DFT results

Q: What does r²SCAN+rVV10 give for the reaction MoOF4 → MoOF3* + F* at a full inhibitor layer of acetylacetone (enol) (bound by Hacac + NH2* → C5H7O2* + NH3; 3.4 per nm²), less one molecule per cell, on NH2/NH-terminated amorphous Si3N4 (4.3 NH2/nm², 4.3 NH/nm²) (1.16 nm² cell) (remark: not checked against measurements; an unconfirmed saddle; its edge-sharing tetrahedra may be unusually reactive; one patch of a glass that a learned potential made; other bonds change too; the slab has a lower form)?
A: The transition-state energy (relative to the separated reactants) is 0.60 eV, the activation barrier (from the adsorbed state) is 1.91 eV and the shift of the transition-state energy by the inhibitor (inhibited less uninhibited surface, each at its best site) is 1.06 eV.

Q: What does r2SCAN give for the polar Pca2₁ phase of Hf0.5Zr0.5O2 with 9.38 cat.% Ni and compensating vacancies on 4.69% of O sites (stress-free, one quasi-random Zr15Hf14Ni3O61 cell, uniform polarization reversal through the tetragonal structure) (remark: the same calculation in r2SCAN+rVV10 missed its lab check; real films switch at far lower fields)?
A: The intrinsic coercive field from the path's steepest slope (forward) is 8.5 MV/cm and the intrinsic coercive field from the path's steepest slope (backward) is 4.1 MV/cm.

Q: What does ωB97M-V//PBE0-D3(BJ) give for the gas-phase reaction GaH3 → GaH + H2 (remark: not checked against measurements)?
A: The reaction enthalpy at 298 K is 69.0 kJ/mol, the Gibbs energy of reaction at 298 K and 1 bar is 36 kJ/mol, the Gibbs energy of reaction at 500 K and 1 bar is 12 kJ/mol and the Gibbs energy of reaction at 700 K and 1 bar is -12 kJ/mol.

Task: estimate the LAK on r²SCAN geometries result for an O atom (bonded to 2 In and 1 Ga; 3.40 Å from the defect) at an O vacancy (charge 0; the missing O was bonded to 2 In and 1 Zn; nearest metals Zn at 1.6 Å, In at 1.9 Å, In at 2.5 Å, Ga at 3.0 Å and Ga at 3.5 Å) in low-density amorphous InGaZnO4 (4.75 g/cm³) (remark: such values missed their lab check; a learned potential made the glass).
Answer: quadrupole coupling C_Q of ¹⁷O -4.70 MHz

Task: estimate the r2SCAN result for the 90° Shockley partial dislocation in AlP (space group F-43m) (Burgers vector 1/6⟨112⟩, line along ⟨110⟩, glide plane (111), core structure: glide set, with the single-period reconstruction, dipole array with cores 19 Å apart) (remark: not checked against measurements; the cell has little or no gap, so it may not be converged).
Answer: shortest Al-P bond (at the P core) 2.31 Å, longest Al-P bond (at the P core) 2.49 Å and P-P bond length (at the P core) 2.27 Å

Q: What does harmonic transition-state theory on r²SCAN+rVV10//rev-vdW-DF2 give for the reaction SiHI* → SiI* + H* on Si-terminated NbSi2(10-12) (remark: the same calculation in rev-vdW-DF2 missed its lab check on barriers)?
A: The log10 of the forward rate constant in s⁻¹ (200 °C) is 13.0, the log10 of the forward rate constant in s⁻¹ (300 °C) is 13.1 and the log10 of the forward rate constant in s⁻¹ (400 °C) is 13.1.

Task: estimate the RPBE result for pseudomorphic Ta on Zr(0001) (remark: the same calculation in r2SCAN+rVV10 missed its lab check on wetting; the slab's magnetism may be an artefact).
Answer: energy per atom to add monolayer 1 from the unstrained bulk metal (negative if it wets) 0.97 eV, energy per atom to add monolayer 2 from the unstrained bulk metal 0.14 eV, energy per atom to add monolayer 3 from the unstrained bulk metal 0.33 eV, change in surface energy from the first monolayer, against the bulk metal 1.68 J/m² and binding energy per atom of the first monolayer against free atoms (positive if bound) 6.51 eV

Q: What does PBEsol on HSE06 geometries give for the model's 7 Si atoms bonded to three O and one N in the amorphous SiO2 in a stack of Si3N4 with an overlayer of SiO2 (model 2) (remark: atoms' shifts narrowly missed their lab check; one small model of the interface; the frozen core made Si's shifts 12% too large in test molecules; includes this model's interface dipole)?
A: The mean initial-state Si 2p binding-energy shift (relative to the mean line inside the amorphous Si3N4) is 0.61 eV, the lowest initial-state Si 2p binding-energy shift (relative to the mean line inside the amorphous Si3N4) is 0.32 eV and the highest initial-state Si 2p binding-energy shift (relative to the mean line inside the amorphous Si3N4) is 1.22 eV.

Q: What does r²SCAN+rVV10 give for a surface Hf atom (bonded to 7 O; 1.6 Å below the adsorbate-free surface's top heavy atom) beside intact adsorbed acetone on hydroxylated m-HfO2(-111) slab with 2.3 singly coordinated and 2.3 bridge-bonded OH groups per nm² of surface (coverage 0.76 per nm²) (remark: a bond of the surface opens)?
A: The shortest bond length Hf-O is 2.06 Å and the longest bond length Hf-O is 2.29 Å.

Task: estimate the r²SCAN+rVV10 on rev-vdW-DF2 geometries result for an ordered monolayer of the thiol C7H8S (R-SH → RS* + ½ H2, R = benzyl) on clean copper (111) surface (5.21 molecules per nm², 2 per cell) (remark: not checked against measurements).
Answer: work function of the uncoated surface 4.95 eV

Q: What does CCSD(T)//ωB97X-D3(BJ) give for gaseous Ru(dmpd) (name: (2,4-dimethylpentadienyl)ruthenium) (remark: not checked against measurements)?
A: The vertical ionization energy is 5.68 eV, the adiabatic ionization energy is 5.54 eV, the vertical electron affinity is 0.53 eV, the adiabatic electron affinity is 0.66 eV and the anion vertical detachment energy is 0.71 eV.

Task: estimate the transition-state theory on rev-vdW-DF2//r²SCAN+rVV10 result for bis(2,4-dimethylpentadienyl)ruthenium adsorbed on pristine Mo(110) (1.12 nm² cell) (remark: this method missed its lab check on desorption; the adsorbed molecule has a nearly broken bond).
Answer: Arrhenius activation energy of molecular desorption (250 °C) 4.46 eV, log10 of the rate constant of molecular desorption in s⁻¹ (150 °C) -32.7, log10 of the rate constant of molecular desorption in s⁻¹ (250 °C) -22.5, log10 of the rate constant of molecular desorption in s⁻¹ (350 °C) -15.6 and log10 of the rate constant of molecular desorption in s⁻¹ (450 °C) -10.7

Task: estimate the CCSD(T)//ωB97X-D3(BJ) result for gaseous GaF2Cl (name: chlorodifluorogallium).
Answer: vertical ionization energy 12.91 eV

Task: estimate the r2SCAN result for F-43m 3C-SiC with 0.926% As occupancy of the C site (4.5×10²⁰ cm⁻³) (periodic array of neutral dopants, at the undoped r2SCAN lattice, no spin-orbit coupling) (remark: the same calculation in HSE06 missed its lab check).
Answer: Fermi level above the valence band edge 1.955 eV, optical effective mass of the electrons 0.326 m_e and unscreened plasma energy 1.38 eV

Task: estimate the ωB97X-D3(BJ) result for gaseous GeCl(OH)2⁺ (singlet, cation of: chlorodihydroxogermanium).
Answer: Ge-Cl distance 2.034 Å, Ge-O distance (center to ligand) 1.693 Å, smallest Cl-Ge-O angle 118 degrees, largest Cl-Ge-O angle 125 degrees and O-Ge-O angle 117 degrees

Task: estimate the PBEsol + transition-state theory with r²SCAN vibrations result for NiAl (space group Pm-3m) (0.2 at.% excess Ni) (remark: the same calculation in r2SCAN missed its lab check on diffusion in compounds; a lower path may exist).
Answer: Arrhenius activation energy at 300 °C of the net-transport (not tracer) diffusivity of Ni 2.91 eV, log10 of the net-transport (not tracer) diffusivity of Ni in cm²/s at 100 °C -43.1, log10 of the net-transport (not tracer) diffusivity of Ni in cm²/s at 300 °C -29.6 and log10 of the net-transport (not tracer) diffusivity of Ni in cm²/s at 400 °C -25.7

Q: What does LDA give for the polar Pca2₁ phase of ZrO2 with 9.38 cat.% Be and compensating vacancies on 4.69% of O sites (stress-free, one quasi-random Zr29Be3O61 cell) (remark: not checked against measurements; a more distorted form of the stress-free polar phase is lower)?
A: The computed band gap (counting any defect levels) is 3.69 eV.

Q: What does PBE0-D3(BJ)/SMD//B3LYP-D4 give for the breaking of the Si-O bond in a cluster model of SiO2, SiF3-OSi(OH)3, on reaction with HF in the aqueous phase (3 further explicit waters, etchant at 1 mol/L, associative path) (remark: this method missed its lab check)?
A: The Gibbs energy of the reactant complex relative to the separated reactants (25 °C) is 17.5 kJ/mol, the Gibbs energy of the first transition state relative to the separated reactants (Si-F forms and H transfer, 25 °C) is 25.1 kJ/mol, the Gibbs energy of the first intermediate relative to the separated reactants (adduct, 25 °C) is -7.3 kJ/mol, the Gibbs energy of the second transition state relative to the separated reactants (Si-O forms and H transfer, 25 °C) is 28.1 kJ/mol, the Gibbs energy of the second intermediate relative to the separated reactants (adduct, 25 °C) is 23.3 kJ/mol and the Gibbs energy of the third intermediate relative to the separated reactants (adduct, 25 °C) is 5.2 kJ/mol.

Task: estimate the r2SCAN result for an O atom (bonded to 4 Zn; 2.66 Å from the defect) at interstitial H (charge -1; as H on metal; nearest metals Zn at 1.7 Å, Zn at 1.7 Å, In at 2.7 Å, In at 3.0 Å and Zn at 3.0 Å) in amorphous oxide of In and Zn in the atomic ratio 1:5 (remark: such values missed their lab check; a learned potential made the glass; usually not the lowest form at this charge).
Answer: quadrupole coupling C_Q of ¹⁷O 3.20 MHz and field-gradient asymmetry η 0.51

Q: What does rev-vdW-DF2 give for CH3N(C)CH2(ads) → CH3N(C)CH(ads) + H(ads) on the Ru(0001) surface (remark: not checked against measurements)?
A: The reaction energy (each species adsorbed separately) is -0.03 eV.

Q: What does rev-vdW-DF2 give for NH3 on clean Re(0001) (coverage 0.95 per nm², intact) (remark: the same calculation in r2SCAN+rVV10 missed its lab check)?
A: The adsorption energy (negative if bound) is -1.11 eV.

Task: estimate the ωB97M-V//ωB97X-D3(BJ) result for gaseous AlCl2(OCH2CF3) (name: dichloro(2,2,2-trifluoroethoxo)aluminium).
Answer: Al 3s share of the extra electron's orbital in the relaxed anion 37 %, Al 3p share of the extra electron's orbital in the relaxed anion 34 %, Cl 3p share of the extra electron's orbital in the relaxed anion 17 %, share of the extra electron's orbital in the relaxed anion that lies outside the free atoms' occupied shells 8 % and root-mean-square radius of the extra electron's orbital in the relaxed anion 1.9 Å

Task: estimate the rev-vdW-DF2 result for an adlayer of atomic P on Si-terminated MnP-type RhSi(011) (axes b < a < c) (1.58 nm² cell) (remark: not checked against measurements).
Answer: mean formation energy per adsorbate (0.6 per nm², against PH3(g) and H2(g)) -0.87 eV, mean formation energy per adsorbate (2.5 per nm², against PH3(g) and H2(g)) -0.90 eV, mean formation energy per adsorbate (7.6 per nm², against PH3(g) and H2(g)) -0.73 eV, mean formation energy per adsorbate (10.1 per nm², against PH3(g) and H2(g)) -0.73 eV, mean formation energy per adsorbate (12.6 per nm², against PH3(g) and H2(g)) -0.66 eV and mean formation energy per adsorbate (13.9 per nm², against PH3(g) and H2(g)) -0.62 eV

Q: What does ωB97M-V//ωB97X-D3(BJ) give for dissociative electron capture by gaseous GeF2Cl to give GeF2⁻ and atomic chlorine (remark: not checked against measurements)?
A: The thermochemical threshold energy at 0 K is 0.85 eV.

Q: What does ωB97M-V//r²SCAN+rVV10 give for tBuNH2 adsorbed on Si(100)-(2×1), with one Cl on each dimer atom (coverage 0.85 per nm², intact) (remark: not checked against measurements; at best metastable, as a reacted form is lower in r2SCAN+rVV10)?
A: The adsorption energy (negative if bound) is -0.31 eV.

Task: estimate the a collision-limit estimate on CCSD(T)//PBE0-D3(BJ) result for the gas-phase reaction PtCl2(cod) → PtCl(cod) + Cl (cod: 1,5-cyclooctadiene) (remark: not checked against measurements).
Answer: log10 of an upper bound on the high-pressure rate constant in s⁻¹ (200 °C) -20.9, log10 of an upper bound on the high-pressure rate constant in s⁻¹ (300 °C) -14.1 and log10 of an upper bound on the high-pressure rate constant in s⁻¹ (400 °C) -9.4

Q: What does ωB97X-D3(BJ) give for gaseous BMe2I (name: iododimethylborane)?
A: The Hirshfeld charge on the B atom is 0.15 e, the Hirshfeld charge on each methyl ligand is -0.04 e and the Hirshfeld charge on the I atom is -0.07 e.

Q: What does r²SCAN with spin–orbit coupling + Boltzmann transport with a constant relaxation time give for La2C2Cl (space group C2/c) (r2SCAN structure, axes b < c < a) (remark: the same calculation in r2SCAN missed its lab check on Hall coefficients for a constant mean free path; the mean Hall coefficient's sign depends on the scattering that is assumed; so anisotropic that a polycrystal's value can lie far from the mean; numerically unsure, as it hardly conducts in one direction)?
A: The ordinary weak-field Hall coefficient at 295 K (negative if electron-like) (averaged over directions) is -7.38 ×10⁻¹⁰ m³/C.

Task: estimate the r2SCAN result for the intrinsic stacking fault (ISF) on (111) in Pd (space group Fm-3m) (under 3% compressive strain along the plane's normal, counting the work against that constant stress) (remark: rough).
Answer: expansion normal to the fault 0.04 Å

Task: estimate the HISS result for a single N-for-O substitution in an amorphous oxide with cation composition In:Ga:Zn = 1:1:2 (at an O site originally bonded to Zn at 1.97 Å, In at 2.12 Å, In at 2.17 Å, In at 2.30 Å) (remark: a learned potential made the glass; not checked against measurements, and a related check on crystals missed; one site in one model).
Answer: reaction energy of filling the O vacancy (negative if favourable) (from ½N2, charge 0 when empty and -1 when filled, Fermi level at the conduction band minimum) -0.47 eV and reaction energy of filling the O vacancy (negative if favourable) (from ½N2, charge +2 when empty and -1 when filled, Fermi level at the conduction band minimum) -0.89 eV

Q: What does HSE06 give for a vacancy of O next to a vacancy of Zr in HfZrO4 (space group Pc) (polar orthorhombic phase, Hf and Zr in alternate (001) planes, charge -3, spin 1/2, on the O site with 1 Hf and 2 Zr at a mean 2.11 Å, about C1 symmetry, nucleus: Zr with 6 O at 2.00 to 2.28 Å, with the most spin) (remark: the isotropic part lacks core polarization)?
A: The axial ⁹¹Zr hyperfine coupling b (A∥ = a + 2b) is -14.5 MHz.

Task: estimate the rev-vdW-DF2 result for the dissociation step *RhO(CH2CHCH2) → *RhO + *CH2CHCH2 on the (211) facet of Rh (remark: this method missed its lab check).
Answer: activation barrier from the adsorbed reactant 0.17 eV